DFT results

According to PBE, a neutral Hf vacancy in HfSnO4 (space group Cmmm) (24-atom cell, from the pure elements) has a formation energy of 16.68 eV.
According to PBE, a (1 0 1) slab of ThCr2Si2-type Zn2BaAs2 (7.8 Å film) has an ionization energy of 4.31 eV.
At the SCAN level, Pb substituting for Ge in CaPd2Ge2 (space group I4/mmm) (1 in 10) shows a density of states within about 0.4 eV of the Fermi level of 0.431 states/eV per atom.
At the PBEsol level, the (0001) surface of Ag (space group R-3m) (14.2 Å film) shows a density of states within about 0.2 eV of the Fermi level of 0.290 states/eV per atom.